{"formula": "low-density a-InGaZnO4 model with ρ = 5.53 g·cm⁻³", "case": "H atom (of a hydroxyl; nearest O at 0.993 and 1.74 Å; its O has Zn at 2.09 Å (which has 4 O), Ga at 2.11 Å (5 O), In at 2.15 Å (5 O)) at interstitial H (charge +1; as a hydroxyl; nearest metals Zn at 2.5 Å, In at 2.6 Å, Zn at 2.6 Å, Ga at 2.7 Å and Zn at 2.9 Å)", "xc": "r2SCAN", "remark": "such values missed their lab check, which had only other elements; a learned potential made the glass; the structure isn't a minimum in HSE06; includes a lasting rearrangement of the glass", "C_Q(²H) [MHz]": 0.215, "η (EFG)": 0.07}
{"formula": "a-Ga2O3", "case": "H atom (neighbours Ga at 1.64 Å (which has 4 O), Ga at 1.79 Å (4 O); nearest O at 2.51 and 2.60 Å) at an O vacancy holding two H (charge +2; as one H on metal and a hydroxyl; the missing O was bonded to 3 Ga; nearest metals Ga at 1.8 Å, Ga at 1.8 Å, Ga at 2.6 Å, Ga at 3.1 Å and Ga at 3.5 Å)", "xc": "r2SCAN", "remark": "such values missed their lab check, which had only other elements; a learned potential made the glass", "C_Q(²H) [MHz]": 0.086, "η (EFG)": 0.16}